First-principles data

We ran LAK on r2SCAN geometries on an O atom (bonded to 1 In, 1 Ga and 1 Zn; 2.87 Å from the defect) at interstitial H (charge -1; as H on metal; nearest metals Ga at 1.6 Å, In at 2.5 Å, In at 2.5 Å, Zn at 2.6 Å and Ga at 2.6 Å) in InGaZnO4 (amorphous, low density, 5.53 g/cm³) (remark: such values missed their lab check; a learned potential made the glass; usually not the lowest form at this charge) and found that its oxygen-17 quadrupolar coupling C_Q is 4.22 MHz.